First-principles data

Calculations on GeH4 + HBr → GeH3Br + H2 (gas-phase protonolysis) with ωB97X-D3(BJ) yield a newly formed Ge–Br bond distance in product 1 of 2.30 Å, a Ge–Br Mayer bond order in the first product (new bond) of 1.01, a Hirshfeld partial charge on the Ge atom of the first product of 0.30 e, a new H-H bond length (product 2) of 0.76 Å and a second-product Mayer bond order for the new H-H bond of 1.00.